Simulation summary

[SevenNet-l3i5 (machine-learned potential)] LiNaO2 (P3m1): lowest Γ-point phonon frequency excluding acoustic modes (imaginary reported as negative) = 47.72 1/cm
[SevenNet-l3i5 (machine-learned potential)] AlTi3N (Pm-3m), +3% strain along the [110] axis, no transverse cell relaxation: lowest Γ-point phonon frequency excluding acoustic modes (imaginary reported as negative) = 139.1 1/cm
[PET-MAD-S 1.6 (machine-learned potential)] AlGa3As3Sb (Pmm2): lowest Γ-point phonon frequency excluding acoustic modes (imaginary reported as negative) = 61.71 1/cm
[SevenNet-0 (machine-learned potential)] Mo2WTa (Fm-3m): lowest Γ-point phonon frequency excluding acoustic modes (imaginary reported as negative) = 74.05 1/cm
[DFT-PBEsol] GaAl5P3As3 (P3m1): lowest Γ-point phonon frequency excluding acoustic modes (imaginary reported as negative) = 48.08 1/cm, average ε∞ = 9.349, long-wavelength refractive index n∞ averaged over polarisation directions = 3.058
[PET-OMat-S (machine-learned potential)] Fe2PdPt (Pmmm): lowest Γ-point phonon frequency excluding acoustic modes (imaginary reported as negative) = 88.69 1/cm
[PBE+D3(BJ)] 1T-tin diselenide (P-3m1): lowest Γ-point phonon frequency excluding acoustic modes (imaginary reported as negative) = 123.4 1/cm
[DFT-PBE] Ti2PbBaO6 (P4mm): lowest Γ-point phonon frequency excluding acoustic modes (imaginary reported as negative) = 83.99 1/cm, average ε∞ = 5.627, long-wavelength refractive index n∞ averaged over polarisation directions = 2.372, optical anisotropy Δn (ne − no) = -0.145